Calculated properties

[ωB97X-D3(BJ)] transition state of the gas-phase ligand exchange Ir(acac)(cod) + AlI3 → Ir(cod)I + Al(acac)I2, singlet path, step 2 of 2; acac: acetylacetonate, cod: 1,5-cyclooctadiene: Ir-O internuclear distance for the bond broken in going from reactants to products = 2.18 Å, Mayer bond order for the iridium–oxygen bond that undergoes cleavage in the reaction = 0.25, Al-I internuclear distance for the bond broken in going from reactants to products = 2.58 Å, Mayer bond order for the aluminum–iodine bond that undergoes cleavage in the reaction = 0.84, distance between the Ir and I atoms that become bonded in the reaction = 2.72 Å, MBO(Ir–I) for the bond formed during the reaction = 0.46
[HSE06] O vacancy plus F close to the interface between monoclinic-phase HfO2(001) and amorphous SiO2, 2.0 Å into the amorphous SiO2 from interface 1 (remark: one site in one model; a metastable level; the passivant doesn't stay bonded at the defect; this method missed its lab check): Et − EV (+1/0, m-HfO2) = 5.64 eV, Et − EV (0/-1, m-HfO2) = 3.98 eV
[r2SCAN] Ru substituting for Al at the coincidence interface of NiAl(110) with Ta-terminated WC-type TaN(0001), one solute atom per 1.51 nm², matched at 13:20 surface cells, rotated by 16.1°, TaN strained by 1.5% and -0.6% (remark: this method missed its lab check; an idealized interface, with no sites tried inside the TaN; the host has moments that may be an artifact; the conductor would break within itself first): solute-induced change in the work of separation per solute atom in the Rice-Wang model, solute on the TaN side after fracture (negative = embrittling) = 1.68 eV, change in interfacial work of separation ΔW_sep per area, solute on the TaN side after fracture = 0.18 J/m^2
[r²SCAN-D4/SMD//B3LYP-D4] NH3-aided aqueous reaction of water with the SiGe model cluster Ge(SiH3)2(OH)-SiH3 that breaks the Ge–Si bond, 3 further explicit waters, etchant at 1 mol/L, associative path (remark: this method missed its lab check; the change with temperature is unreliable; ωB97M-V's barriers for Ge and SiGe are far above those from measured etch rates): log10(k_Eyring/s⁻¹) per bond at 80 °C with 1 mol/L etchant = -5.6
[HISS + one-dimensional multiphonon theory with HSE06 coupling] InGaZnO4 (IGZO) (space group #10), zinc on the gallium site complexed with a magnesium-on-zinc substitution, with its cations ordered, net spin 1 μB at charge 0 and 0 μB at charge -1 (remark: other routes probably dominate; such values missed their lab check badly, and real capture can be far faster): direct multiphonon electron capture cross-section at 300 K, charge state 0 = 8.8e-23 cm²
[a collision-limit estimate on CCSD(T)//PBE0-D3(BJ)] gas-phase reaction HfF(OMe)3 → Hf(OMe)3 + F (remark: not checked against measurements): log10 of the upper limit to the high-pressure-limit rate constant (s⁻¹) at 200 °C = -55.8, log10 of the upper limit to the high-pressure-limit rate constant (s⁻¹) at 300 °C = -42.9, log10 of the upper limit to the high-pressure-limit rate constant (s⁻¹) at 400 °C = -33.8
[HSE06 on r²SCAN geometries] silicon-doped c-BN (F-43m) (Si on 6.25% of B sites, 5.3×10²¹ Si atoms per cm³), periodic array of neutral dopants, at the undoped r2SCAN lattice, no spin-orbit coupling (remark: not checked against measurements): EF − EC (rigid-band approximation, undoped host at the same electron concentration) = 1.160 eV, g(EF) of the undoped host in the rigid-band model at equal electron concentration = 7.8e+21 per eV per cm³
[HSE06 on r²SCAN+rVV10 geometries] Mg/V co-substituted AlN in the layered hexagonal phase, kept flat, with cation-site fractions of 8.33% and 4.17%, respectively, stress-free, one quasi-random Al42Mg4V2N48 cell (remark: this method missed its lab check): calculated energy gap (counting any defect levels) = 1.46 eV
[LAK on r²SCAN geometries] β-Ga2O3 (C2/m) with 8.33% Mn occupancy of the Ga sublattice (N_Mn = 3.2×10²¹ cm⁻³), periodic array of neutral dopants, site beside 6 O, at the undoped r2SCAN lattice, site symmetry m, no spin-orbit coupling (remark: not checked against measurements; another form is close in energy, and other methods may prefer it): relative conduction band velocity at EF assuming one electron per dopant (doped over undoped, with the dopant-array band-folding correction) = 0.84, fraction of spectral weight remaining in the unfolded conduction band at the one-electron-per-dopant filling level = 78 %, site-projected CB weight on Mn (at the filling level for 1 electron/dopant) = 13 %, fraction of the conduction band on the replaced host atom prior to doping, at the filling level for one electron per dopant = 4.0 %
[r2SCAN] a-Ga2O3, Ga atom (bonded to 5 O; 2.94 Å from the defect) at an O vacancy holding one H (charge +1; as H on metal; the missing O was bonded to 3 Ga; nearest metals Ga at 1.9 Å, Ga at 2.2 Å, Ga at 2.6 Å, Ga at 2.7 Å and Ga at 2.9 Å) (remark: not checked against measurements; a learned potential made the glass; without the cell's charged background, about 0.2 eV higher per unit of positive charge; with the core hole its sign may differ): initial-state Ga 1s core-level binding energy shift relative to the Ga average in the defect-free film = -0.02 eV, initial-state Ga 1s core-level binding energy shift relative to the same atom in the defect-free structure = 0.09 eV
[DD-r²SCAN] sinoite (disilicon dinitride oxide), cobalt-on-silicon substitution, net spin 6 μB at charge +1 and 5 μB at charge 0: (+/0) donor level above the valence band = 1.27 eV, (+/0) donor level below the conduction band = 6.78 eV
[r²SCAN+rVV10] clean (0001) face of Al2O3 in the alpha phase, O atom (in C11H10Co2O5; bonded to C; one of 5 alike) of the adsorbed product of the step CCTBA → CO* + C11H10Co2O5* (CCTBA dissociates at its Co-C bond), coverage 0.73 per nm² (remark: the product may have lower forms): r(O-C) = 1.15 Å, vertical position with respect to the top non-H surface atom prior to adsorption = 2.8 Å
[HSE06 + one-dimensional multiphonon theory] tetragonal SrTiO3 (space group I4/mcm), Au on Ti's site, net spin 0 μB at charge -1 and 1 μB at charge -2 (remark: one charge is never the lowest (negative U); depends on the cell's size; may include a distortion of the host itself; depends on where the coupling is taken; such values missed their lab check badly, and real capture can be far faster): direct multiphonon electron capture cross-section at 300 K, charge state -1 = 2.5e-16 cm², direct multiphonon electron capture cross-section at 150 K, charge state -1 = 3e-16 cm², direct multiphonon electron capture cross-section at 450 K, charge state -1 = 2.3e-16 cm², direct multiphonon rate coefficient for electron capture at T = 300 K into the defect with initial charge q = -1 = 2.9e-09 cm³/s, activation energy of the electron capture cross-section near 300 K, charge state -1 = -0.01 eV
[harmonic transition-state theory on r²SCAN+rVV10//rev-vdW-DF2] reaction HfH(cyclo[CCHCHCHCH])Cp(NH)* → Hf(cyclo[CCHCHCHCH])Cp(NH)* + H* on Hf/N-terminated HfN(100) (remark: the same calculation in rev-vdW-DF2 missed its lab check on barriers): log10 kf(200 °C) in s⁻¹ = 5.9, log10 kf(300 °C) in s⁻¹ = 7.1, log10 kf(400 °C) in s⁻¹ = 8.0, log10 of the backward rate constant in site⁻¹ s⁻¹ at 300 °C and unit coverages = 9.7
[harmonic transition-state theory on r²SCAN+rVV10//rev-vdW-DF2] the reaction SiH3Cl* → SiH3* + Cl* on Ni-terminated δ-Ni2Si(100) (axes b < a < c) precovered with 13.4 Si per nm², 1.05 nm² cell (remark: the same calculation in rev-vdW-DF2 missed its lab check on clean surfaces' barriers; the surface itself rearranges): log10 of the backward rate constant in site⁻¹ s⁻¹ at 300 °C and unit coverages = -8.5
[HSE06] wurtzite ZnO (space group P63mc), Li on Zn's site next to Mg on Zn's site, charge 0, spin 1/2, about Cs symmetry, nucleus: Zn with 4 O at 1.94 to 2.01 Å, 2.01 Å from the atom with the most spin, mean of 2 alike (remark: the isotropic part lacks core polarization): principal component of A(⁶⁷Zn) with the smallest absolute value = -17.7 MHz, ⁶⁷Zn HFC tensor eigenvalue of intermediate magnitude = -19.8 MHz, ⁶⁷Zn HFC tensor eigenvalue of greatest magnitude = -25.0 MHz
[HSE06 on r²SCAN geometries] amorphous oxide of Ga and Zn in the atomic ratio 1:1, O atom (bonded to 1 Ga and 2 Zn at 1.86 to 1.96 Å), defect-free, quenched sample 8 (remark: such values missed their lab check; a learned potential made the glass): ¹⁷O C_Q = 5.33 MHz
[PBEsol] KTaO3 (perovskite), (110) film at -2% biaxial strain, space group Amm2 (remark: not checked against measurements): lowest optical phonon frequency at q = 0 (20-atom cell, no non-analytic correction) = 33 cm^-1, frequency of the highest zone-center optical mode (20 atoms per cell, no LO/TO splitting) = 966 cm^-1
[HSE06 on r²SCAN+rVV10 geometries] bilayer of MoSiGeN4 (N-Si-N-Mo-N-Ge-N from the bottom) in AbBcBbA CaAbAaC stacking, sites lettered from the bottom, anions in capitals (remark: not checked against measurements): valence band maximum at the Γ point with respect to the top-surface vacuum level = -6.180 eV, wavefunction weight on layer 1 from the bottom at the valence band edge Ev = 1 %, wavefunction weight on layer 2 from the bottom at the valence band edge Ev = 99 %, CBM energy at the K point referenced to the top-surface vacuum level = -4.970 eV, layer 1 contribution to the CBM (layers counted from the bottom) = 100 %, layer 2 contribution to the CBM (layers counted from the bottom) = 0.00 %
[rev-vdW-DF2] bare β-Si3N4(0001), band of the C-C stretch of CH3 bonded to C (mixed with the N-C stretch of CH3 bonded to N; the 2nd highest in wavenumber of 3 such; 2 modes per cell) at the reacting site after the step Hf(NEtMe)4 → Hf(NEtMe)3* + NEtMe*, 1.5 nm² cell (remark: the product may have lower forms): mean length of the bonds involved in the stretch = 1.527 Å
[ωB97M-V/SMD//B3LYP-D4] the aqueous cleavage of the Ge-Ge bond of GeH2(GeH3)-GeH3 (a cluster model of germanium) by F⁻, 1 further explicit water, etchant at 1 mol/L, direct path with no adduct (remark: this method missed its lab check; no saddle was found, so a constrained structure stands in for it; with so few waters the separated reactants lie too high, so the etchant seems too reactive): electronic energy of the first transition state relative to the separated reactants (Ge-F forms and Ge-Ge breaks) = 62.8 kJ/mol
[CCSD(T)//ωB97X-D3(BJ)] gaseous Ta(NEt)F3, name: (ethylimido)trifluorotantalum (remark: not checked against measurements): ionization energy without geometry relaxation = 10.21 eV, adiabatic ionization energy = 9.55 eV, electron affinity E(optimized neutral) − E(optimized anion) = 0.61 eV, anion VDE = 1.94 eV
[collision-limit rate theory on ωB97M-V//ωB97X-D3(BJ)] Hf(OH)F3 + H2O → Hf(OH)2F2 + HF (gas-phase protonolysis) (remark: this method missed its lab check on rates; no saddle was found, and the real rate may be far lower): log10 rate constant (upper bound, cm3 molecule-1 s-1, 100 °C, high-P limit) = -15.4, log10 rate constant (upper bound, cm3 molecule-1 s-1, 200 °C, high-P limit) = -14.0, log10 rate constant (upper bound, cm3 molecule-1 s-1, 300 °C, high-P limit) = -13.0, log10 rate constant (upper bound, cm3 molecule-1 s-1, 400 °C, high-P limit) = -12.3
[harmonic transition-state theory on optB88-vdW//rev-vdW-DF2] the reaction MoBr4* + Al* → MoBr3* + AlBr* on Mo(110) precovered with 14.3 Al per nm², 1.12 nm² cell (remark: the same calculation in rev-vdW-DF2 missed its lab check on clean surfaces' barriers; it may split as it lands; may be too fast, as any rise to the separated fragments isn't counted): log10 k_fwd (s⁻¹ per site, unit coverages) at 200 °C = 9.4, log10 k_fwd (s⁻¹ per site, unit coverages) at 300 °C = 10.0, log10 k_fwd (s⁻¹ per site, unit coverages) at 400 °C = 10.4
[HSE06] cubic diamond (carbon), substitutional oxygen dopant complexed with a substitutional aluminum dopant, charge 0, spin 1/2, about Cs symmetry, nucleus: C with 4 C at 1.50 to 1.55 Å, 1.5 Å from the atom with the most spin: carbon-13 contact hyperfine coupling = -24.6 MHz, ¹³C anisotropic hyperfine parameter b (A∥ = a + 2b) = -0.79 MHz, N↑ − N↓ in the atom's Voronoi cell = -0.007 electrons, s contribution to the site's PAW-sphere spin magnetisation = -0.004 electrons, p-orbital spin population in the atom's PAW sphere = -0.017 electrons
[HSE06 on r²SCAN geometries] amorphous Ga-Zn oxide (Ga:Zn = 5:1), Zn atom (bonded to 5 O at 1.95 to 2.33 Å), defect-free, quenched sample 4 (remark: such values missed their lab check; a learned potential made the glass; the sign means little, as η is near 1): nuclear quadrupole coupling constant C_Q of ⁶⁷Zn = -13.2 MHz
[LDA] LaLuO3 (perovskite), (110) film at 0% biaxial strain, space group P-1 (remark: not checked against measurements; 4f levels left out): calculated energy gap = 4.45 eV
[LAK ΔSCF on r²SCAN geometries] amorphous In-Ga-Zn oxide (In:Ga:Zn = 1:1:4), Ga atom (with a share of the trapped electrons; neighbours O at 1.89, 1.91 and 1.94 Å; nearest metal Zn at 2.56 Å; 1.51 Å from the defect) at an O vacancy with one H 2.1 Å away (charge -1; as H on metal; the missing O was bonded to 1 Ga and 2 Zn; the metals nearest to the vacant site are Ga at 1.5 Å, Zn at 1.6 Å, Zn at 1.9 Å, Ga at 3.3 Å and Zn at 3.4 Å) (remark: not checked against measurements; a learned potential made the glass; it may ionize in a larger cell; metals trap two of the electrons, and in HSE06 such forms are almost never as stable as charge +1; without the cell's charged background, about 0.2 eV higher per unit of positive charge): EB(Ga 2p) − ⟨EB(Ga 2p, defect-free film)⟩ = -0.30 eV
[HSE06] C on Si's site near the interface of nitrided SiO2 on the polar faces of 4H-SiC, 1.9 Å into the amorphous SiO2 from interface 2, the C face, (000-1), of 4H-SiC against nitrided SiO2, at a site bonded to 4 O (remark: one site in one model): net magnetic moment (spin only) in charge state +2 = 0.00 Bohr magnetons, C–O bond length, the shortest bond of the C atom, in charge state +2 = 1.272 Å, partial charge of the carbon atom from intrinsic atomic orbitals, charge state +2 = 0.81 e
[r2SCAN] HfC (hafnium carbide) (space group #225), Cl bound to the Hf vacancy, Cl next to 5 Hf and 5 C, host C displaced off the lattice sites (remark: not checked against measurements; the lone vacancy reconstructs, with host C displaced off the lattice sites): binding energy of interstitial chlorine to the vacancy excluding ZPE (positive for attraction) = 6.41 eV, ZPE-corrected binding energy of interstitial chlorine to the vacancy (positive for attraction) = 6.41 eV
[harmonic transition-state theory on rev-vdW-DF2] HCOOH* → COOH* + H* on Rh(111) at a MeCp precoverage of 1.9 nm⁻², 1.57 nm² cell (remark: this method missed its lab check on clean surfaces' barriers): log10 kf(200 °C) in s⁻¹ = 9.2, log10 kf(300 °C) in s⁻¹ = 9.8, log10 kf(400 °C) in s⁻¹ = 10.2, log10 of the backward rate constant in site⁻¹ s⁻¹ at 300 °C and unit coverages = 2.6
[HSE06] 4H-silicon carbide, scandium-on-silicon substitution complexed with an oxygen-on-carbon substitution, 4H polytype, charge 0, spin 1/2, on the hexagonal site of C and the quasi-cubic site of Si, about C1 symmetry, nucleus: Si with 4 C at 1.83 to 1.90 Å, 3.06 Å from the atom with the most spin (remark: the isotropic part lacks core polarization): A_iso(²⁹Si) = -20.7 MHz, axial spin-dipolar term b of the ²⁹Si A-tensor (A∥ = a_iso + 2b) = -0.76 MHz